| Compound | Symmetry | System | Functional | Remark | Result |
|---|---|---|---|---|---|
| PdSn | - | (110) film, about 10 Å thick, with Si for the outermost Sn | HISS | - | DOS near E$_F$ (about ±0.2 eV) 0.257 states/eV per atom |
| hexagonal Ba$_5$Al$_6$ | P-6m2, #187 | neutral Ba interstitial (Ba$_\text{i}$), Al-rich environment, 33 atoms per supercell | rev-vdW-DF2 | doubtful: it includes the strain energy of another functional's geometry | energy of formation 2.2 eV |
| monoclinic CdHg$_5$Se$_2$Te$_4$ | Cm, #8 | neutral Hg-on-Se antisite (Hg$_\text{Se}$) (next to 4 Hg), supercell of 36 atoms | r2SCAN meta-GGA | - | calculated energy of the lowest unoccupied state relative to the highest occupied state 0.000 eV |
| cubic MgHfCuZn | F-43m, #216 | (110)-oriented surface, t$_{film}$ = 9.0 Å | DFT (PBEsol) | - | DOS near E$_F$ (about ±0.2 eV) 0.528 states/eV per atom |
| monoclinic MgCo$_3$O$_6$ | C2/m, #12 | Rh atom occupying a Co lattice site (Rh$_\text{Co}$) (site 1 of 2), on 1 of 9 sublattice sites | DFT (PBEsol) | - | DOS near E$_F$ (about ±0.4 eV) 0.695 states/eV per atom; degree of spin polarisation around E$_F$ -34.96 %; cell spin magnetic moment 2.948 Bohr magnetons; largest atomic spin magnetic moment 0.267 Bohr magnetons |
| rhombohedral MnFeIrAl | R3m, #160 | Cu atom occupying an Ir lattice site (Cu$_\text{Ir}$), on 1 of 8 sublattice sites | DFT (PBEsol) | doubtful | DOS near E$_F$ (about ±0.4 eV) 0.694 states/eV per atom; degree of spin polarisation around E$_F$ 1.92 %; cell spin magnetic moment 1.432 Bohr magnetons; largest atomic spin magnetic moment 2.818 Bohr magnetons |
| orthorhombic PdCuGaO$_4$ | Imma, #74 | - | r2SCAN meta-GGA | - | unit cell dimension a 5.896 Å; b 6.053 Å; lattice constant c 8.456 Å |
| rhombohedral Mg$_2$Zn$_3$STe$_4$ | R3m, #160 | (11-20)-oriented surface, t$_{film}$ = 8.6 Å | HSEsol | - | EA 3.1 eV |